At the r²SCAN+rVV10 with HSE06 band edges level, interstitial Ar in GaAlSb2 (space group P-4m2) (an ordered alloy, in the growth that favours it most, with chemical potentials relative to the elements of 0 eV for Ar) (remark: a lower state may be missing; not checked against measurements) shows a formation energy at the VBM for charge state 0 of 3.07 eV and a midgap formation energy of 3.07 eV.

At the r²SCAN with HSE06 band edges level, K on Sc's site in ScAl7N8 (space group Cm) (an ordered alloy, in the growth that favours it most, with chemical potentials relative to the elements of 0 eV for K and -3.33 eV for Sc) (remark: the host itself is unstable; the chemical potentials are unsure; not converged with the cell's size; not checked against measurements) shows a formation energy at the VBM for charge state -2 of 10.84 eV.

At the r²SCAN with HSE06 band edges level, W on Zn's site in MgZn3Se4 (space group P-43m) (an ordered alloy, in the growth that favours it most, with chemical potentials relative to the elements of 0 eV for W and -0.79 eV for Zn) (remark: an unsure finite-size correction; not checked against measurements) shows a formation energy at the VBM for charge state +4 of 0.99 eV and a formation energy at the VBM for charge state +3 of 0.69 eV.

At the HSE06 hybrid DFT level, Rh incorporated on the Ge sublattice in triclinic Ge4SeS3 (space group P-1) (ordered alloy, 2i site coordinated by 2 S and 1 Se, average bond length 2.48 Å, elemental reservoirs) (remark: a hybrid suits this metal reservoir poorly; not checked against measurements) shows a formation energy at the VBM for charge state -2 of 1.95 eV.

At the r²SCAN with HSE06 band edges level, interstitial Cl in tetragonal InAlP2 (space group P-4m2) (under the most favourable growth conditions for the dopant, Δμ_Cl = -1.88 eV relative to the elemental phase) (remark: a lower state may be missing; not checked against measurements) shows a formation energy at the VBM for charge state +1 of 2.19 eV, a formation energy at the VBM for charge state 0 of 3.42 eV, a formation energy at the VBM for charge state -1 of 4.87 eV and a midgap formation energy of 3.32 eV.